DFT (r2SCAN) gives LaGaSn [Cc] a spectral reflectance R(λ) at 450 nm of 52 %, a spectral reflectance R(λ) at 550 nm of 49 %, a spectral reflectance R(λ) at 633 nm of 50 % and a spectral reflectance R(λ) at 650 nm of 49 %. DFT (r2SCAN) predicts that Y2TiMnSi2 [P-4m2] has a spectral reflectance R(λ) at 450 nm of 45 %, a spectral reflectance R(λ) at 550 nm of 45 %, a spectral reflectance R(λ) at 633 nm of 45 % and a spectral reflectance R(λ) at 650 nm of 46 %.